DFT results

According to LAK on r2SCAN geometries, a Ga atom (neighbours O at 1.78, 1.86 and 1.88 Å; nearest metal Zn at 2.68 Å; 1.92 Å from the defect) with the most spin in its sphere at an O vacancy (charge +1; the missing O was bonded to 1 In, 1 Ga and 2 Zn; nearest metals Ga at 1.9 Å, Zn at 2.0 Å, Zn at 2.4 Å, In at 2.6 Å and In at 3.4 Å) in amorphous indium gallium zinc oxide with an atomic ratio of In:Ga:Zn = 3:1:2 (remark: a learned potential made the glass; this form is never the stable one in HSE06) has a Ns↑ − Ns↓ in the atom's PAW sphere of 0.049 electrons, a np↑ − np↓ within the atomic PAW sphere of 0.075 electrons and a net spin of d character in the atom's projector augmented-wave sphere of 0.020 electrons.
At the transition-state theory on r2SCAN+rVV10 level, the reaction C8H11O2Si* + H* → C6H6 + C2H6O2Si* at a full inhibitor layer of trimethoxy(phenyl)silane (bound by SiPh(OMe)3 + H* → SiC8H11O2* + CH4O; 2.1 per nm²) on amorphous SiO2 with 4.1 OH per nm² (1.45 nm² cell) (remark: this method missed its lab check on layers' densities and losses; one patch of a glass that a learned potential made; the slab has a lower form) shows a log10[k_des(product) (s⁻¹)] at 250 °C of 11.5.
At the harmonic transition-state theory on RPBE//rev-vdW-DF2 level, SiCl2N(CH3)2* → SiClN(CH3)2* + Cl* on the Si-terminated CoSi2(111) surface shows a log10 of the forward rate constant in s⁻¹ at 200 °C of 7.2, a log10 of the forward rate constant in s⁻¹ at 300 °C of 8.3, a log10 of the forward rate constant in s⁻¹ at 400 °C of 9.0 and a log10 of the site-normalized backward rate constant in s⁻¹ at unit coverages, 300 °C of 10.5.
According to transition-state theory on optB88-vdW//r2SCAN+rVV10, H2 adsorbed on Si(100)-(2×1), with one H on each dimer atom, carrying the product of Si-H* + RuCpEt(CO)2 → Si-RuEt(CO)2* + CpH (1.18 nm² supercell, gas pressure 10 Pa) (remark: not checked against measurements; includes a rearrangement of the surface) has a base-10 logarithm of the equilibrium fractional coverage of the intact adsorbate at 250 °C, without reactions of -4.2.
According to rev-vdW-DF2, the reaction of IrF6 gas with 3 HCHO gas to form solid iridium, 3 CO(g) and 6 HF(g) (remark: this method missed its lab check, putting depositions too far uphill) has a ZPE-uncorrected reaction energy (electronic energies only) of -4.75 eV, a Gibbs free energy change at 200 °C for gaseous reactants and products each at 1 bar of -8.25 eV, a Gibbs free energy change at 300 °C for gaseous reactants and products each at 1 bar of -8.95 eV and a Gibbs free energy change at 400 °C for gaseous reactants and products each at 1 bar of -9.65 eV.
At the DD-RSH-CAM level, the point defect Co(In) in zinc blende indium antimonide (remark: this charge state isn't settled) shows a minimum Co–Sb interatomic distance in charge state -1 of 2.70 Å and a cobalt displacement from the lattice site in the -1 charge state of 0.07 Å.
According to RPBE on r2SCAN+rVV10 geometries, a Pca2_1 Hf0.5Zr0.5O2(111) ferroelectric capacitor with Cr(111) electrodes under short-circuit boundary conditions (6 cation layers, ordered cation arrangement, mismatch taken up by straining the bcc Cr, abrupt interfaces, no domain walls, P = 0 taken at cubic fluorite) (remark: the same calculation in r2SCAN+rVV10 missed its lab check; the electrode is strained by up to 6.0%; sensitive to spin; includes any change in the interface's bonding) has an electron barrier with polarization pointing away from the electrode minus that with it pointing toward the electrode of -0.38 eV.
According to ωB97X-D3(BJ), the gas-phase ligand-exchange reaction Al(CH3)2Cl + AlH3 → AlH(CH3)2 + AlH2Cl has a change in entropy from reactants to products at 298 K and 1 bar of 13.7 J/(mol K) and a ZPE correction to ΔH_rxn of 1.5 kJ/mol.
According to r2SCAN on HSE06 geometries, Ti on Hf's site in monoclinic HfO2 (space group P21/c) (charge -1, spin 1/2, about C1 symmetry, nucleus: Ti with 7 O at 2.03 to 2.32 Å, part of the defect and with the most spin) (remark: transition-metal guests' couplings missed their lab check; the orbital term is left out, and may be large; in a test radical the isotropic part was over 25% off the all-electron value) has a dipolar hyperfine constant T for ⁴⁷Ti (A∥ = a_iso + 2T) of 15.7 MHz.
According to r²SCAN, the point defect F(C) in zinc blende silicon carbide (defect charge +1, F relaxes away from the ideal site) (remark: its structure depends on the supercell's size) has an off-center displacement of F of 0.84 Å.
According to r2SCAN+rVV10, Al0.67Sc0.33N (wurtzite), In content 8.33% of cation sites (no applied stress, one quasirandom Al28Sc16In4N48 supercell, lowest-energy route found for polarity inversion of 48 f.u., path unconstrained) (remark: not checked against measurements) has an activation barrier for ferroelectric switching of 67.4 meV per formula unit.
At the HSE06 on r2SCAN+rVV10 geometries level, rutile TiO2 with 1 Sn for Ti in 8 formula units ((110) film clamped to the lattice of SnO2, space group Cm) (remark: not checked against measurements) shows a calculated bandgap energy of 3.59 eV.